Formula & Space group & System & Functional & Result \\
\hline
Ca3SbN & Pm-3m & gap: HSE06, wavelength: 589, thickness: 500 & an independent-particle absorption spectrum (r2SCAN, shifted to HSE06's gap) & computed energy of the absorption threshold above the fundamental gap 0.02 eV; RI at 589 nm 3.13; birefringence Δn at 589 nm 0.000 \\
Hf$_2$Ti$_2$N$_3$ & No. 12 & - & r2SCAN & modulus of rigidity (G) 138 GPa; Young's modulus of elasticity 346 GPa \\
Zr$_4$N & No. 64 & - & r2SCAN & specific surface energy of the easiest face in its most favourable termination 1.71 J m-2; work function of the most stable termination of the lowest-energy surface 3.35 eV \\
sodium aluminum dioxide (100) surface & No. 33 & - & RPBE & DFT-RPBE adsorption energy E$_{ads}$ of H 0.01 eV \\
ditungsten nitride & No. 141 & - & HSE06 & computed bandgap energy 0.0 eV \\
PrPa15N16 & Im-3m & - & PBEsol & modulus of rigidity (G) 97 GPa; Young's modulus of elasticity 256 GPa \\
Ti$_4$GaSi$_7$ (106) surface & No. 119 & - & r2SCAN & specific surface energy 1.9 J m-2 \\
Mg2ZrO4 & Imma & (001) surface & r2SCAN & specific surface energy 1.3 J m-2 \\